Calculations on the removal of one surface atom as SiCl4(g) on adatom–rest-atom Si(111)(2×2) dosed from the pristine state to 3.9 adsorbed HCl per nm² (lateral cell area of 1.53 nm²) with r2SCAN+rVV10 (remark: not checked against measurements; a rebuilt layer, which a real surface needn't reach; an upper bound) yield an E_rem, lowest value among the sites found, any ligands sourced from the surface of 6.71 eV.

Calculations on the removal of one surface atom as GeF4(g) on partially F-substituted Ge(100)-(2×1):H (one H per dimer atom, 4.7 H nm⁻² exchanged for F) (lateral cell area of 1.28 nm²) with RPBE//r2SCAN+rVV10 (remark: not checked against measurements; an upper bound) yield an E_rem, lowest value among the sites found, any ligands sourced from the surface of 2.49 eV.

With RPBE//r2SCAN+rVV10, we obtain for the removal of one surface atom as Pd(g) on F adsorbed on clean Pd(111), coverage 5.1 nm⁻² (lateral cell area of 0.79 nm²) (remark: not checked against measurements; an upper bound; its electronic state is in doubt; r2SCAN+rVV10's magnetism here may be an artefact) an E_rem, lowest value among the sites found, any ligands sourced from the surface of 3.21 eV.

Calculations on the removal of one surface atom as NH3(g) on GaN(10-10) terminated by one NH2 per top Ga and one H per top N, loaded with 8.1 HF/nm² (lateral cell area of 0.99 nm²) with r2SCAN+rVV10 (remark: not checked against measurements; an upper bound) yield an E_rem, lowest value among the sites found, any ligands sourced from the surface of 0.61 eV.

With RPBE//r2SCAN+rVV10, we obtain for the removal of one surface atom as TiF4(g) on anatase TiO2(001) with 5.5 HF per nm² adsorbed on the clean surface (lateral cell area of 1.28 nm²) (remark: not checked against measurements; a rebuilt layer, which a real surface needn't reach; an upper bound; the starting surface has a lower form) an E_rem, lowest value among the sites found, any ligands sourced from the surface of 0.72 eV.

Calculations on the removal of one surface atom as RhF3(g) on initially bare Rh(100), after adsorbing 7.0 F per nm² (1.15 nm² cell) with r2SCAN+rVV10 (remark: not checked against measurements; an upper bound) yield an E_rem, lowest value among the sites found, any ligands sourced from the surface of 6.23 eV.

With RPBE//r2SCAN+rVV10, we obtain for the removal of one surface atom as H2O(g) on rearranged, otherwise clean β-Ga2O3(010) slab with HBr adsorbed at an areal density of 7.3 nm⁻² (lateral cell area of 1.37 nm²) (remark: not checked against measurements; a rebuilt layer, which a real surface needn't reach; an upper bound) an E_rem, lowest value among the sites found, any ligands sourced from the surface of 1.23 eV.

Calculations on the removal of one surface atom as Ni(g) on surface formed by adsorbing 7.1 N per nm² on clean NiSi(010) (Miller indices in the Pnma cell whose shortest axis is b) (lateral cell area of 1.13 nm²) with RPBE//r2SCAN+rVV10 (remark: not checked against measurements; a rebuilt layer, which a real surface needn't reach; an upper bound; the starting surface has a lower form) yield an E_rem, lowest value among the sites found, any ligands sourced from the surface of 5.63 eV.

With rev-vdW-DF2//r2SCAN+rVV10, we obtain for the removal of one surface atom as CoO(g) on initially bare CoSi2(111), ending in a Si-Co-Si trilayer, after adsorbing 8.2 O per nm² (1.10 nm² cell) (remark: not checked against measurements; a rebuilt layer, which a real surface needn't reach; an upper bound) an E_rem, lowest value among the sites found, any ligands sourced from the surface of 7.87 eV.

With RPBE//r2SCAN+rVV10, we obtain for the removal of one surface atom as CuF(g) on F adsorbed on clean Cu(100), coverage 1.0 nm⁻² (lateral cell area of 1.01 nm²) (remark: not checked against measurements; an upper bound) an E_rem, lowest value among the sites found, any ligands sourced from the surface of 2.99 eV.

Calculations on the removal of one surface atom as CuCl(g) on initially bare Cu2O(111) after substitution of 0.8 O per nm², each by 2 Cl (lateral cell area of 1.24 nm²) with r2SCAN+rVV10 (remark: not checked against measurements; a rebuilt layer, which a real surface needn't reach; an upper bound; its electronic state is in doubt) yield an E_rem, lowest value among the sites found, any ligands sourced from the surface of 3.68 eV.

Calculations on the removal of one surface atom as AlCl3(g) on hydroxylated α-Al2O3(1-102), with 4.1 terminal OH and 4.1 bridging OH per nm², after replacing 5.8 OH per nm² by Cl (lateral cell area of 1.22 nm²) with RPBE//r2SCAN+rVV10 (remark: not checked against measurements; a rebuilt layer, which a real surface needn't reach; an upper bound; the starting surface has a lower form) yield an E_rem, lowest value among the sites found, any ligands sourced from the surface of 1.80 eV.